Calculated properties

## low-density non-crystalline InGaZnO4 (mass density 5.24 g/cm³), O atom (bonded to 2 In and 1 Ga at 1.82 to 2.17 Å), quenched structure 2, no defects
r2SCAN with semicore states results
remark: such values missed their lab check; a learned potential made the glass
¹⁷O quadrupole coupling constant (C_Q): 5.33 MHz

## α-quartz silica (No. 154), H in an interstitial position neighboring F in an interstitial position, net spin moment: 1 μB for charge -1, 0 μB for charge -2
DD-r2SCAN results
remark: one charge is never the lowest (negative U); the pair isn't bound at some charges
trap level E_t − E_v (-1/-2): 7.20 eV
trap depth E_c − E_t (-1/-2): 3.38 eV